DFT results

[GW (G0W0@r2SCAN)] magnesium cyanamide in R-3m, +1.5% shear strain between [11-20] and [1-100]: theoretical smallest direct gap = 6.851 eV
[hybrid DFT (HSE06)] Sn2PbTe3 in P-3m1: theoretical smallest direct gap = 0.424 eV